P substituting for Ti at the (101) twin boundary in C54 TiSi2, substituting on the most open Ti site, one solute atom per 0.80 nm², with a the shortest axis and c the longest by r²SCAN (remark: not checked against measurements) -> segregation energy relative to a substitutional site in bulk TiSi<sub>2</sub> (negative = favorable segregation) -0.56 eV